DFT results

Crystal	Space group	System	Method	Remark	Result
PdSSe	No. 14	neutral palladium vacancy (site 2 of 2), 24-atom supercell, referenced to the pure elements	DFT-LDA	doubtful: it includes the strain energy of another functional's geometry	E_f 1.68 eV
fcc Cu	-	substitutional niobium, substituted fraction x = 1/27	vdW-DF	-	D(E) averaged from about 0.4 eV below to about 0.4 eV above EF 0.430 states/eV per atom